Computed values

At the DFT (r2SCAN) level, monoclinic La2V2C3 (space group C2/m, #12) shows a unit-cell edge length a of 10.69 Å, a b lattice parameter of 3.660 Å, a cell parameter along the c axis of 5.929 Å, a density of 6.166 g/cm³, an average nearest-neighbor distance of 2.168 Å and an interaxial angle β in the conventional cell of 105.2 deg.
At the hybrid DFT (HSE06) level, cubic LiPd2Zn (space group Fm-3m, #225) shows a density of states N(E) averaged over approximately EF ± 0.2 eV of 0.142 states/eV per atom.
At the DFT (r2SCAN) level, tetragonal YMnFeGe2 (space group I-4m2, #119) (-0.75% biaxial strain in the (001) plane) (remark: doubtful) shows a mean atomic volume of 17.1 Å^3/atom.
At the DFT-PBEsol level, trigonal Be3Zn3Se4Te2 (space group P3m1, #156) shows a mean atomic volume of 21.5 Å^3/atom.
According to DFT-PBEsol, monoclinic Fe3Ni (space group P2/m, #10) has a density of states N(E) averaged over approximately EF ± 0.2 eV of 1.025 states/eV per atom, an average electron speed at the Fermi level of 2.686 10⁵ m/s, a spin polarisation of the electronic states near the Fermi level of -36.85 % and a maximum site-projected spin moment of 2.455 Bohr magnetons.
According to HSE06+D3(BJ), La2OS2 (space group P4/nmm) has a calculated minimum direct band gap of 0.670 eV and a hole conductivity effective mass (directional harmonic mean) of 1.084 m₀.
At the DFT-PBEsol level, rhombohedral RbCeS2 (space group R-3m, #166) (+2.25% shear strain between [11-20] and [0001]) shows a magnetic moment per atom of 0.25 μ_B/atom.
According to PET-OMat-S (machine-learned potential), Cd5S3Te2 (space group Imm2) (+1.5% biaxial strain in the (010) plane) has an energy difference ΔE with respect to the unstrained lattice of 3.168 meV/atom and a mean in-plane stress (negative in compression) of 1.104 GPa.
At the hybrid DFT (HSE06) level, AgAlO2 (space group P63/mmc) (+2.25% shear strain between [0001] and [11-20]) shows an average nearest-neighbor distance of 1.966 Å, a shortest center-to-vertex distance in the O coordination polyhedron of 1.921 Å and a maximum distance from O to its first-shell neighbors of 2.102 Å.
At the AM05 level, cubic Rb2CsRhF6 (space group Fm-3m, #225) shows a calculated VBM–CBM gap of 2.16 eV.
According to DFT (LDA), trigonal Ge2Al2S5 (space group P-3m1, #164) has a density of states N(E) averaged over approximately EF ± 0.2 eV of 0.057 states/eV per atom.
According to PET-OMat-S (machine-learned potential), trigonal ordered In0.5Ga0.5As (space group P3m1, #156) has a lowest Γ-point phonon frequency excluding acoustic modes (imaginary reported as negative) of 43.64 cm-1.